Calculated properties

formula; symmetry; case; theory; film refractive index at 193 nm; k_film(193 nm)
AlLiO8Sb4; P-4b2; gap: HSE06, wavelength: 193, period: 100, width: 30, height: 150; r²SCAN with the gap of HSE06, with independent particles; 2.04; 1.12
delafossite CuRhO2; R-3m; gap: HSE06, wavelength: 193, period: 100, width: 30, height: 150; r²SCAN with the gap of HSE06, with independent particles; 1.24; 1.56
GaGe3Ru4; R3; gap: HSE06, wavelength: 193, period: 100, width: 30, height: 150; r²SCAN+rVV10, with independent particles; 2.63; 2.45
Pb2ScSbO6; Pa-3; gap: G0W0, wavelength: 193, period: 100, width: 30, height: 150; r²SCAN with the gap of G0W0@r²SCAN, with independent particles; 2.97; 1.33
chalcopyrite AGS; I-42d; gap: HSE06, wavelength: 193, period: 100, width: 30, height: 150; r²SCAN with the gap of HSE06, with independent particles; 2.52; 1.42
In4GaN5; P42/mnm; gap: G0W0, wavelength: 193, period: 100, width: 30, height: 150; r²SCAN+rVV10 with the gap of G0W0@r²SCAN, with independent particles; 2.20; 1.14
Zn7InCrSn3ON11; Pmn21; gap: HSE06, wavelength: 193, period: 100, width: 30, height: 150; r²SCAN with the gap of HSE06, with independent particles; 2.20; 1.17
GdKS2; R-3m; gap: HSE06, wavelength: 193, period: 100, width: 30, height: 150; r²SCAN with the gap of HSE06, with independent particles; 2.36; 0.89
Hg2ZnTe3; I-4m2; gap: HSE06, wavelength: 193, period: 100, width: 30, height: 150; r²SCAN with the gap of HSE06, with independent particles; 1.96; 2.06
GaNbO6Sr2; I4/m; gap: G0W0, wavelength: 193, period: 100, width: 30, height: 150; r²SCAN with the gap of G0W0@r²SCAN, with independent particles; 2.87; 1.12